Computed values

Formula; Space group; Case; Method; Remark; Result
Mg₃CdTe₄; P4̄3m, No. 215; substitutional Au impurity at the Mg site (Au_{Mg}), an ordered alloy; DD-RSH-CAM; this method missed its lab check; lowest stable charge state -1 e
amorphous Ga₂O₃; -; O atom (bonded to 3 Ga at 1.82 to 2.11 Å), defect-free, quenched sample 5; LAK on r2SCAN geometries; "such values missed their lab check; a learned potential made the glass"; ¹⁷O C_Q 4.52 MHz
MgO; -; Mg-site vacancy adjacent to a substitutional B impurity at the Mg site (V_{Mg}–B_{Mg}), charge 0, spin 1/2, about Cs symmetry, nucleus: Mg with 6 O at 2.03 to 2.14 Å, 2.14 Å from the atom with the most spin, mean of 2 alike, the lower in isotropic coupling's size of 2 such; HSE06; "HSE06, which gave the structure, may spread the hole too far; the isotropic part lacks core polarization"; "A_iso(²⁵Mg) 1.86 MHz; ²⁵Mg axial hyperfine parameter b (A∥ = a + 2b) -0.23 MHz"
amorphous In-Ga mixed oxide with a molar In-to-Ga ratio of 3:1; -; "O atom (neighbours In at 2.02 Å (which has 4 O), In at 2.10 Å (5 O), In at 2.12 Å (6 O); 3.16 Å from the defect) at an O vacancy (charge +2; the missing O was bonded to 2 In and 1 Ga; nearest metals Ga at 2.1 Å, In at 2.5 Å, In at 2.7 Å, In at 3.1 Å and In at 3.2 Å)"; LAK on r2SCAN geometries; "such values missed their lab check; a learned potential made the glass"; "¹⁷O C_Q 3.13 MHz; quadrupolar asymmetry parameter η_Q 0.79"
the second transition state in the aqueous oxidation of the Ge-H bond of Ge(GeH3)2F-H (a cluster model of germanium) by peracetic acid; -; "3 further explicit waters, etchant at 1 mol/L, multistep oxidation; at this point: Ge-O forms, H-O forms, Ge-H breaks and O-O breaks"; ωB97M-V/SMD//B3LYP-D4; probably too high, as this functional overestimates saddles with a long O-O bond; "Ge(central)–H(leaving) Wiberg index 0.67; IAO charge on the central Ge atom 0.63 e; partial charge on the leaving hydrogen from intrinsic atomic orbital analysis 0.00 e; forming-bond Ge–O Wiberg index 0.10"
thallium-doped R3m InGaZnO₄ with a dopant concentration of 3.1×10²¹ cm⁻³ (25% of the zinc sites); -; crystal with Ga and Zn in separate layers, periodic array of neutral dopants, at the undoped r2SCAN lattice, no spin-orbit coupling; HSE06 on r2SCAN geometries; "not checked against measurements; its carriers are neither clearly free nor bound; the conduction band edge is ill-defined"; "lowest majority-spin CBM sublevel shift (doped minus undoped) -1.113 eV; spectral weight of the lowest majority-spin level of the split conduction band minimum 77 %; majority-spin energy shift due to doping of the second-lowest-lying level of the split conduction band bottom 1.731 eV; second-lowest split CB-edge level spectral weight, majority spin 21 %"
bilayer of WSiGeN4 (N-Ge-N-W-N-Si-N from the bottom) on WSi2N4 in AbBcBbA BaAcAaB stacking; -; sites lettered from the bottom, anions in capitals, strained to a common lattice; rev-vdW-DF2; not checked against measurements; "VBM energy with the top-side vacuum level set to zero -4.649 eV; conduction band minimum relative to the top vacuum level -3.409 eV"
tetragonal SrTiO₃; -; substitutional Mo impurity at the Ti site (Mo_{Ti}), charge 0, spin 1, about C4h symmetry, nucleus: Ti with 6 O at 1.88 to 1.99 Å, 3.9 Å from the atom with the most spin, mean of 2 alike; HSE06; "not checked against measurements; some of the distortion may be the host's own"; "quadrupole coupling constant eQV_zz/h for titanium-47 -11.2 MHz; electric field gradient asymmetry parameter 0.00"
missing aluminum atom near the interface of Al₀.₅Ga₀.₅N coherently grown on GaN(0001); -; 1.0 Å into the Al0.5Ga0.5N from interface 2, the N face, (000-1), of GaN against Al0.5Ga0.5N, at a site bonded to 4 N; HSE06; "one site in one model; one charge is only metastable; the defect moves or rebonds away from this site; not converged with the cell's size; this method missed its lab check"; "(+4/+3) charge transition level above the VBM of GaN -0.02 eV; CTL (+4/+3) depth below the GaN CBM 3.23 eV; (+4/+3) charge transition level above the VBM of Al₀.₅Ga₀.₅N 0.34 eV; CTL (+4/+3) depth below the Al₀.₅Ga₀.₅N CBM 3.81 eV"
amorphous mixed oxide of indium, gallium and zinc in the atomic proportions 5:1:3; -; O atom (neighbours Ga at 1.97 Å (which has 5 O), Zn at 2.04 Å (4 O), In at 2.09 Å (5 O), In at 2.33 Å (7 O)), defect-free, quenched sample 5, 1 eV broadening, energy scale calibrated to ZnO's measured peak; r2SCAN with half a core hole; "not checked against measurements; a learned potential made the glass"; "absolute height of the 1st of 3 peaks in the oxygen K-edge absorption spectrum 1.07 Mb; X-ray absorption cross-section σ at the 2nd of 3 O K-edge peaks 0.78 Mb; O K-edge XANES intensity at the top of peak 3 of 3 (as a cross section) 0.85 Mb"
amorphous In-Ga-Zn oxide (In:Ga:Zn = 5:1:6); -; In atom (bonded to 5 O at 2.03 to 2.48 Å), defect-free, quenched sample 7; LAK on r2SCAN geometries; "such values missed their lab check, which had only other elements; a learned potential made the glass"; nuclear quadrupole interaction constant C_Q(¹¹⁵In) 301 MHz
GaAs; -; W at an interstitial site (Wᵢ), charge +3, spin 3/2, about Td symmetry, nucleus: W with 4 Ga at 2.69 to 2.70 Å and 6 As at 2.80 to 2.81 Å, part of the defect and with the most spin; HSE06; "transition-metal guests' couplings missed their lab check; much of the isotropic part may be the PAW potential's error; the PAW potential made test molecules' isotropic parts too large; the orbital term is left out, and may be large; the isotropic part lacks core polarization; in a test radical the isotropic part was over 25% off the all-electron value"; "smallest-magnitude principal value of A(¹⁸³W) -70.2 MHz; principal ¹⁸³W hyperfine coupling constant (second largest in magnitude) -70.2 MHz; largest-magnitude principal value of the ¹⁸³W hyperfine tensor -70.2 MHz"
rutile TiO₂; -; substitutional Fe impurity at the Ti site (Fe_{Ti}), net spin 4 μB at charge +2 and 3 μB at charge +1; HSE06 + one-dimensional multiphonon theory; "one charge is never the lowest (negative U); the spin is unsure; depends on the cell's size; the host also self-traps holes; from an extrapolated curve; near or past the s-wave limit, so it only shows fast capture; such values missed their lab check badly, and real capture can be far faster"; "direct multiphonon hole capture cross-section at room temperature, charge state +1 4.3e-14 cm²; direct multiphonon hole capture cross-section at 150 K, charge state +1 4.3e-14 cm²; direct multiphonon hole capture cross-section at 450 K, charge state +1 4.5e-14 cm²; hole capture coefficient C_p at room temperature by direct multiphonon capture, initial charge state +1 3.1e-07 cm³/s; thermal activation energy of σ_p near 300 K, hole capture by the defect in charge state +1 0.00 eV"
wet-chemical oxidation of the Ge-Ge bond in the germanium model cluster Ge(OH)₃-GeH₃ by aqueous H₂O₂ containing F⁻; -; 3 further explicit waters, etchant at 1 mol/L, its parts already together, multistep oxidation; ωB97M-V/C-PCM//B3LYP-D4; "this method missed its lab check; the change with temperature is unreliable; probably too high, as this functional overestimates saddles with a long O-O bond; ωB97M-V's barriers for Ge and SiGe are far above those from measured etch rates"; lg(k/s⁻¹) per bond from Eyring theory at 80 °C and c(preassociated etchant) = 1 mol/L -4.3
bare Au(111) following oxygen adsorption, 20.6 × 10¹⁴ cm⁻² O added; -; reaction 1/2 O2(g) → O(surface), 0.87 nm² cell; rev-vdW-DF2//r2SCAN+rVV10; "r2SCAN+rVV10 missed its lab check; a rebuilt layer, which a real surface needn't reach"; "coverage-averaged reaction energy, 0 → this coverage -0.17 eV; mean differential reaction energy over the coverage step from 13.7 per nm² to this coverage -0.25 eV"
reaction Ru(CH2CHCHCH2)(PhEt)* → Ru(PhEt)* + CH2CHCHCH2* on Ru(10-15) precovered with 5.9 NH per nm²; -; 1.69 nm² cell, PhEt: ethylbenzene; harmonic transition-state theory on optB88-vdW//rev-vdW-DF2; "the same calculation in rev-vdW-DF2 missed its lab check on clean surfaces' barriers; the layer rearranges into a higher form than its reference, and a lower one may exist; the search may have missed a lower arrangement of the layer; may be too fast, as any rise to the separated fragments isn't counted"; "log₁₀ of the forward rate constant k_f (s⁻¹) at 200 °C 8.1; log₁₀ of the forward rate constant k_f (s⁻¹) at 300 °C 9.0; log₁₀ of the forward rate constant k_f (s⁻¹) at 400 °C 9.6; log₁₀ of the reaction probability per gas-surface collision at 300 °C, without blocking by the layer 0.0"